CsKAgF6 (No. 5) by r²SCAN => K NQCC (absolute value) 3.98 MHz, highest-frequency K NQR line 2.00 MHz, electric field gradient Vzz at Ag -19.8 ×10²¹ V/m², EFG asymmetry (Ag) 0.00
CsRbHgBr4 (No. 11) by r²SCAN+rVV10 => Rb NQCC (absolute value) 9.59 MHz, highest-frequency Rb NQR line 4.93 MHz
CaTi2F10 (No. 5) by r²SCAN => Ti NQCC (absolute value) 51.8 MHz, highest-frequency Ti NQR line 10.9 MHz
Ba2Ta2TeO10 (Pbca) by r²SCAN => Ta NQCC (absolute value) 1095 MHz, highest-frequency Ta NQR line 223 MHz, electric field gradient Vzz at Te -13.7 ×10²¹ V/m², EFG asymmetry (Te) 0.23
NiMnSe4 (No. 10) by r²SCAN+rVV10 => Mn NQCC (absolute value) 9.59 MHz, highest-frequency Mn NQR line 2.64 MHz
Cs2UBr2Cl4 (No. 139) by r²SCAN+U => Br NQCC (absolute value) 44.8 MHz, highest-frequency Br NQR line 22.4 MHz, electric field gradient Vzz at Cl 2.15 ×10²¹ V/m², EFG asymmetry (Cl) 0.41, Cl NQCC (absolute value) 4.24 MHz, highest-frequency Cl NQR line 2.18 MHz
SrHF (strontium hydride fluoride) (No. 129) by r²SCAN => H NQCC (absolute value) 0.0015 MHz, highest-frequency H NQR line 0.0011 MHz, electric field gradient Vzz at F 0.098 ×10²¹ V/m², EFG asymmetry (F) 0.00
SrNi2In (Pmma) by r²SCAN => In NQCC (absolute value) 160 MHz, highest-frequency In NQR line 24.9 MHz
CsK2Sb2Br9 (No. 164) by r²SCAN+rVV10 => K NQCC (absolute value) 0.061 MHz, highest-frequency K NQR line 0.030 MHz, electric field gradient Vzz at Sb -3.90 ×10²¹ V/m², EFG asymmetry (Sb) 0.00, Sb NQCC (absolute value) 51.2 MHz, highest-frequency Sb NQR line 15.3 MHz
K3U3GeS8 (No. 166) by r²SCAN+rVV10 => Ge NQCC (absolute value) 9.10 MHz, highest-frequency Ge NQR line 1.52 MHz
CoPa2ZrS5 (No. 36) by r²SCAN => Zr NQCC (absolute value) 11.6 MHz, highest-frequency Zr NQR line 3.48 MHz
K2Pm2ZrS6 (C2/m) by r²SCAN+rVV10 => Zr NQCC (absolute value) 5.85 MHz, highest-frequency Zr NQR line 1.75 MHz